compound	symmetry	functional	remark	enthalpy of formation [eV per atom]
CSi₉	R3m	rev-vdW-DF2	doubtful: it includes the strain energy of another functional's geometry	0.18